Calculated properties

At the DFT code (r2SCAN) level, ZnTe doped to 10^19.5 cm⁻³ with lithium and grown at 1000 °C with the anion chemical potential a fraction 0.8 of the way from the anion-poor to the anion-rich limit shows a log10 hole carrier concentration (cm-3) of 19.55, an acceptor ionisation energy of 0.0447 eV, a log₁₀ of the solute saturation concentration in cm⁻³ of 20.67 and a thermodynamic supersaturation of -0.448 eV. According to HSE (33% exact exchange) defect energies with mass action, CuBr–CuI alloy (10% CuI) doped with Li to 10^17.9 cm⁻³ and grown at 200 °C at anion share 0.95 has a log10 hole carrier concentration (cm-3) of 18.98, a decimal logarithm of the compensation charge density in cm⁻³ of 12.05, a log₁₀ of the solute saturation concentration in cm⁻³ of 21.49 and a thermodynamic supersaturation of -0.337 eV. At the VASP (PBEsol) level, GaSb, doped with 10^17.5 cm⁻³ Zn, grown at 425 °C with anion share 0 shows a log10 hole carrier concentration (cm-3) of 19.50, a decimal logarithm of the compensation charge density in cm⁻³ of 13.32, a log₁₀ of the solute saturation concentration in cm⁻³ of 20.32 and a thermodynamic supersaturation of -0.612 eV. According to HSE06 defect energies with mass action, MoS2 doped to 10^18.3 cm⁻³ with niobium and grown at 480 °C with the anion chemical potential a fraction 0 of the way from the anion-poor to the anion-rich limit has a log10 hole carrier concentration (cm-3) of 17.35 and a thermodynamic supersaturation of -0.133 eV. At the VASP (PBEsol with hybrid band edges) level, CdTe with 50% ZnTe, doped with 10^17.25 cm⁻³ P, grown at 1000 °C with anion share 0.75 and 10^0 bar of hydrogen, annealed at 400 °C shows a log10 hole carrier concentration (cm-3) of 17.60, an acceptor ionisation energy of 0.0472 eV, a decimal logarithm of the compensation charge density in cm⁻³ of 15.05 and a thermodynamic supersaturation of -0.515 eV. According to our DFT code (r2SCAN), 4H-SiC with aluminum doping of 10^17.7 cm⁻³ for a growth temperature of 1300 °C and an anion share of 0.8 has a log10 hole carrier concentration (cm-3) of 17.24 and a thermodynamic supersaturation of -1.08 eV. At the VASP (PBEsol with hybrid band edges) level, GaAs, doped with 10^18.1 cm⁻³ Zn, grown at 750 °C with anion share 0.2 and 10^−2 bar of hydrogen, annealed at 500 °C shows a log10 hole carrier concentration (cm-3) of 18.04, an acceptor ionisation energy of 0.0223 eV, a decimal logarithm of the compensation charge density in cm⁻³ of 12.9 and a thermodynamic supersaturation of -0.516 eV. At the DFT code (r2SCAN) level, CuGaO2, doped with 10^19.6 cm⁻³ Mg, grown at 350 °C with anion share 0.6 and copper share 1 shows a log10 hole carrier concentration (cm-3) of 18.13, an acceptor ionisation energy of 0.452 eV and a thermodynamic supersaturation of -0.540 eV. At the VASP (PBEsol with hybrid band edges) level, CuI doped to 10^19.25 cm⁻³ with sodium and grown at 250 °C with the anion chemical potential a fraction 0.74 of the way from the anion-poor to the anion-rich limit shows a log10 hole carrier concentration (cm-3) of 18.81, an acceptor ionisation energy of 0.150 eV, a log₁₀ of the solute saturation concentration in cm⁻³ of 16.31 and a thermodynamic supersaturation of 0.305 eV. At the HSE (33% exact exchange) defect energies in mass action level, InP doped to 10^18.4 cm⁻³ with magnesium and grown at 1000 °C with the anion chemical potential a fraction 0.7 of the way from the anion-poor to the anion-rich limit shows a log10 hole carrier concentration (cm-3) of 18.21 and a decimal logarithm of the compensation charge density in cm⁻³ of 17.48. At the VASP (PBEsol) level, GaSe doped to 10^19 cm⁻³ with beryllium and grown at 650 °C with the anion chemical potential a fraction 1 of the way from the anion-poor to the anion-rich limit shows a log10 hole carrier concentration (cm-3) of 18.38, a decimal logarithm of the compensation charge density in cm⁻³ of 15.95, a log₁₀ of the solute saturation concentration in cm⁻³ of 17.42 and a thermodynamic supersaturation of 0.402 eV. According to HSE (25% exact exchange, 33% in cubic BN) defect energies in mass action, diamond (C), doped with 10^20.37 cm⁻³ B, grown at 1700 °C has a log10 hole carrier concentration (cm-3) of 19.77, a log₁₀ of the solute saturation concentration in cm⁻³ of 19.82 and a thermodynamic supersaturation of 0.505 eV. At the VASP (PBEsol) level, GaAs doped to 10^18.5 cm⁻³ with beryllium and grown at 520 °C with the anion chemical potential a fraction 0.6 of the way from the anion-poor to the anion-rich limit shows a log10 hole carrier concentration (cm-3) of 18.50, an acceptor ionisation energy of 0.0202 eV and a thermodynamic supersaturation of -0.705 eV. According to VASP (PBEsol with hybrid band edges), Si, doped with 10^18 cm⁻³ B, grown at 650 °C has a log10 hole carrier concentration (cm-3) of 17.95, a log₁₀ of the solute saturation concentration in cm⁻³ of 18.58 and a thermodynamic supersaturation of -0.190 eV. At the DFT code (r2SCAN) level, GaAs with 50% GaSb, doped with 10^19.3 cm⁻³ Zn, grown at 550 °C with anion share 0.3 shows a log10 hole carrier concentration (cm-3) of 19.30, an acceptor ionisation energy of 0.0164 eV, a log₁₀ of the solute saturation concentration in cm⁻³ of 20.32 and a thermodynamic supersaturation of -0.421 eV. According to VASP (PBEsol), SnSe doped to 10^18.85 cm⁻³ with sodium and grown at 700 °C with the anion chemical potential a fraction 1 of the way from the anion-poor to the anion-rich limit has a log10 hole carrier concentration (cm-3) of 20.49, an acceptor ionisation energy of 0.00147 eV, a decimal logarithm of the compensation charge density in cm⁻³ of 15.69, a log₁₀ of the solute saturation concentration in cm⁻³ of 20.87 and a thermodynamic supersaturation of -0.561 eV. According to VASP (PBEsol), GaP doped to 10^18.8 cm⁻³ with beryllium and grown at 900 °C with the anion chemical potential a fraction 0 of the way from the anion-poor to the anion-rich limit has a log10 hole carrier concentration (cm-3) of 18.80, an acceptor ionisation energy of 0.0392 eV, a log₁₀ of the solute saturation concentration in cm⁻³ of 19.99 and a thermodynamic supersaturation of -0.555 eV. According to HSE (33% exact exchange) defect energies in mass action, SnS doped to 10^18.53 cm⁻³ with thallium and grown at 400 °C with the anion chemical potential a fraction 1 of the way from the anion-poor to the anion-rich limit has a log10 hole carrier concentration (cm-3) of 18.80, a decimal logarithm of the compensation charge density in cm⁻³ of 13.33 and a thermodynamic supersaturation of -0.198 eV. At the VASP (PBEsol with hybrid band edges) level, CuGaSe2 with 20% CuGaS2, doped with 10^20.7 cm⁻³ Zn, grown at 950 °C with anion share 1 and copper share 1 shows a log10 hole carrier concentration (cm-3) of 18.40 and an acceptor ionisation energy of 0.0840 eV. At the HSE06 defect energies with mass action level, WS2 doped to 10^19.8 cm⁻³ with tantalum and grown at 1100 °C with the anion chemical potential a fraction 0.3 of the way from the anion-poor to the anion-rich limit shows a log10 hole carrier concentration (cm-3) of 18.63 and a thermodynamic supersaturation of -0.771 eV. At the VASP (PBEsol with hybrid band edges) level, GaP, doped with 10^19.85 cm⁻³ Zn, grown at 1000 °C with anion share 0.72 shows a log10 hole carrier concentration (cm-3) of 19.48, an acceptor ionisation energy of 0.0451 eV and a thermodynamic supersaturation of 0.109 eV. At the HSE (25% exact exchange in Si, 33% in Ge) defect energies with mass action level, germanium containing 10^20.2 aluminum atoms per cm³ and grown at 690 °C shows a log10 hole carrier concentration (cm-3) of 20.20 and a thermodynamic supersaturation of -0.155 eV. According to VASP (PBEsol with hybrid band edges), CuBr doped to 10^15 cm⁻³ with lithium and grown at 300 °C with the anion chemical potential a fraction 1 of the way from the anion-poor to the anion-rich limit has a log10 hole carrier concentration (cm-3) of 16.04, a decimal logarithm of the compensation charge density in cm⁻³ of 19.84 and a thermodynamic supersaturation of -0.801 eV. At the VASP (PBEsol with hybrid band edges) level, CuGaSe2 with 10^17 magnesium dopant atoms per cubic centimetre, synthesized at 950 °C with the anion share set to 1 and the copper share to 0.7 shows a log10 hole carrier concentration (cm-3) of 18.46 and a thermodynamic supersaturation of -1.17 eV.